Ge(110) slab with H atoms on the remaining surface sites, band of the bend of H bonded to Ge and Si (the higher in wavenumber of 2 such; one mode per cell) at the reacting site after the step SiH3* → SiH* + H2(g) (at two bonded surface atoms (Ge-SiH3 and Ge-H)), cell area 1.4 nm² by rev-vdW-DF2 (remark: not checked against measurements; the product may have lower forms) → surface-normal component of the infrared intensity per cell 0.0 km/mol
hexagonal gallium(III) nitride, Pd atom occupying a Ga lattice site (Pd_Ga), total magnetic moment 3 μB for q = 0 and 2 μB for q = -1 by HSE (remark: such values missed their lab check) → 0 K emission peak width (FWHM) for capture of a CBM electron by the 0 charge state 0.39 eV, full width at half maximum of the emission band at 0 K for hole capture at charge -1 0.38 eV
cristobalite-like germanium(IV) selenide (I-42d), P atom occupying a Se lattice site (P_Se) by r2SCAN+rVV10 → unpaired electron number in the q = +1 state 0.0, unpaired electron number in the q = 0 state 1, unpaired electron number in the q = -1 state 0.0, P local moment for q = 0 (PAW sphere) 0.34 μ_B
MoO2Cl2 on free-standing monolayer MoS2 with 1/16 of the top-layer S atoms removed, intact molecule, surface coverage 0.72 nm^-2 by r2SCAN+rVV10 (remark: at best metastable, as a reacted form is lower in r2SCAN+rVV10) → deformation energy of the surface 0.00 eV, molecular deformation energy on adsorption 0.01 eV, interaction energy of adsorbate and substrate frozen in their adsorbed geometries -0.49 eV, dispersion component of the adsorption energy from the nonlocal correlation functional -0.33 eV, zero-point energy change upon adsorption (ΔZPE) 0.01 eV, maximum harmonic frequency of the adsorbate 1030 cm^-1
oxygen-deficient Be-doped rutile TiO2 (1 Ti-site Be and 1 O vacancy in 12 f.u.), lowest-energy configuration found, relaxed to zero stress, space group P1, ideal rutile axes with a ≤ b, single domain at 0 K and constant strain by DFT-LDA (remark: the same calculation in r2SCAN+rVV10 missed its lab check; the cell is polar, so this may be a frozen ferroelectric's response; undoped rutile TiO2 comes out much too soft) → large-signal ε_r (E ∥ c, ±1 MV/cm) 139, induced polarization at 1 MV/cm in the stiffer direction along the c axis 11.26 μC/cm2, stored energy density at 1 MV/cm along c (stiffer field polarity) 5.20 J/cm³, field-induced polarization at 1 MV/cm along c (softer field polarity) 13.25 μC/cm2, stored energy density at 1 MV/cm along c (softer field polarity) 6.37 J/cm³
lithium monoboride (P6_3/mmc), r2SCAN-relaxed structure by LAK (remark: the lattice has imaginary phonons at 295 K in one or more functionals) → ballistic conductance per unit area across the (0001) plane 0.762 ×10¹⁵ S/m², ballistic conductance per unit area across the (10-10) plane 0.197 ×10¹⁵ S/m², ballistic conductance per unit area across the (11-20) plane 0.201 ×10¹⁵ S/m², ballistic conductance per unit area across the (10-11) plane 0.575 ×10¹⁵ S/m²
nickel monosilicide (Pnma), Ag atom occupying a Ni lattice site (Ag_Ni) by LAK + defect scattering theory (remark: not checked against measurements) → orientationally averaged specific residual resistivity (dilute limit) 2.12 μΩ cm per at.%
(0001)-oriented wurtzite GaN between short-circuited (110)-oriented RhAl electrodes, monodomain film of 8 cation layers, abrupt interfaces, RhAl in the CsCl structure strained to match it, layer 1 at the tail of the polarization vector by r2SCAN+rVV10 (remark: not checked against measurements; the electrode is strained by up to 7.4%) → out-of-plane polar displacement of cations relative to anions in cation layer 1 0.66 angstrom, out-of-plane polar displacement of cations relative to anions in cation layer 2 0.64 angstrom, out-of-plane polar displacement of cations relative to anions in cation layer 3 0.65 angstrom, out-of-plane polar displacement of cations relative to anions in cation layer 4 0.65 angstrom, out-of-plane polar displacement of cations relative to anions in cation layer 5 0.65 angstrom, out-of-plane polar displacement of cations relative to anions in cation layer 6 0.65 angstrom
a shorted capacitor of polar (Pca21) Hf0.5Zr0.5O2 (111) between Ru(0001) electrodes, 6 cation planes thick, ordered alloy, hcp Ru strained to fit the film, abrupt single-domain model, polarization counted from cubic fluorite, polarized from bottom to top, with one added H atom just under cation plane 3 from the bottom (by its place in the cubic fluorite), one per 45 Å², neutral cell by RPBE on r2SCAN+rVV10 geometries (remark: not checked against measurements) → formation energy of the added H (relative to H2 at 0 K, uncorrected) 1.12 eV
Ru2Al3 (I4/mmm) by r²SCAN → ΔE_f -0.78 eV/atom
Y,Ta-codoped polar orthorhombic HfO2 (Pca2₁) with 6.25% Y and 6.25% Ta on the cation sites, cell relaxed to zero stress, single Hf28Y2Ta2O64 SQS, all units switched together via the tetragonal structure by DFT-LDA (remark: not checked against measurements) → energy barrier for polarization reversal 64.3 meV per formula unit, energy difference between the reversed and initial states at fixed dopant positions -3.4 meV per formula unit, half the switched polarization along c 56.3 μC/cm2
H2O adsorbed on α-cristobalite SiO2(101) with 4.9 Cl per nm², intact molecule, surface coverage 0.61 nm^-2 by ωB97M-V//r2SCAN+rVV10 (remark: not checked against measurements) → adsorption energy (negative if bound) -0.29 eV
Al3Lu (Pm-3m), native Lu interstitial (Lu_i), interstitial void site, not a split interstitial, lowest-energy configuration found by r2SCAN + dilute-defect thermodynamics (remark: not checked against measurements) → apparent activation energy of defect formation at 300 °C in the perfectly stoichiometric compound 3.81 eV, apparent defect formation energy at 300 °C, 0.2 at.% excess Al 5.12 eV, apparent defect formation energy at 300 °C, 0.2 at.% excess Lu 2.13 eV
the gas-phase reaction Sn(dmamp)2 + H2O → Sn(OH)(dmamp) + Hdmamp, dmamp: 1-dimethylamino-2-methyl-2-propoxo by ωB97M-V//PBE0-D3(BJ) (remark: not checked against measurements) → reaction enthalpy change, ΔH_rxn (298 K) 37.1 kJ/mol, ΔG_rxn at 298 K and 1 bar 20 kJ/mol, ΔG_rxn at 500 K and 1 bar 7 kJ/mol, ΔG_rxn at 700 K and 1 bar -6 kJ/mol
Au (Fm-3m), cleavage on the (111) plane, cut between atomic planes 2.38 Å apart by r²SCAN → cohesive stress at a rigid separation of 1.4 Å 5.78 GPa, cohesive stress at a rigid separation of 1.9 Å 3.20 GPa, cohesive stress at a rigid separation of 2.6 Å 1.33 GPa, cohesive stress at a rigid separation of 3.6 Å 0.26 GPa
reaction Al(acac)I2* → AlI2* + acac* on Al-terminated θ-CuAl2(001), acac: acetylacetonate by r2SCAN+rVV10//rev-vdW-DF2 (remark: this method puts whole depositions too far uphill; an adsorbate has partly split; the surface itself rearranges) → reaction energy with each species adsorbed separately 0.14 eV
gaseous Ru(CO)4(NMe3), name: tetracarbonyl(trimethylamine)ruthenium by ωB97M-V without VV10//ωB97X-D3(BJ) → μ 5.10 D
the gas-phase dissociative ionization e⁻ + InFCl → InF + Cl⁺ + 2 e⁻ by r2SCAN-D4//ωB97X-D3(BJ) (remark: not checked against measurements) → thermochemical threshold E_th(0 K) 14.96 eV
gaseous GeCl3(SMe)⁻, doublet, anion of: trichloro(methanethiolato)germane by ωB97X-D3(BJ) → maximum Hirshfeld spin population on a single Cl atom 0.21, Hirshfeld spin population on the methanethiolato ligand 0.08
removal of one fluorine atom from an isolated IrOF3 molecule to leave IrOF2 by PBE0-D3(BJ)//ωB97X-D3(BJ) (remark: not checked against measurements) → dissociation energy at 0 K 2.83 eV
F⁻ + CuF⁺ ion-pair channel of gas-phase CuF2 under electron impact by r2SCAN-D4//ωB97X-D3(BJ) (remark: not checked against measurements) → thermochemical threshold E_th(0 K) 11.02 eV
amorphous ternary oxide containing indium and zinc in a mole ratio of 1 to 3, O atom (bonded to 2 In and 1 Zn; 3.86 Å from the defect) at interstitial H (charge -1; as a hydroxyl; nearest metals Zn at 2.4 Å, Zn at 2.4 Å, In at 2.5 Å, In at 2.6 Å and Zn at 3.4 Å) by HSE06 on r2SCAN geometries (remark: such values missed their lab check; a learned potential made the glass; it may ionize in a larger cell; metals trap two of the electrons, and in HSE06 such forms are almost never as stable as charge +1) → ¹⁷O NMR quadrupolar coupling parameter C_Q 3.23 MHz
co-substituted antipolar Pbca-Hf0.5Zr0.5O2 with La at a cation fraction of 6.25% and F at an anion fraction of 3.12%, zero pressure, one Hf15Zr15La2O62F2 SQS by HSE06 on r2SCAN+rVV10 geometries (remark: not checked against measurements) → energy referenced to the polar Pca21 structure -3.5 meV per formula unit
TiN(100) (clean surface), O atom (bonded to C, and to Ti of the surface) of intact adsorbed HCOOH, adsorbate coverage of 0.86 per nm² by r2SCAN ΔSCF on r2SCAN+rVV10 geometries (remark: its lab check passed, but had no case like this; at best metastable, as a reacted form is lower) → O 1s binding energy (referenced to the Fermi level, calibrated to one measured line) 532.66 eV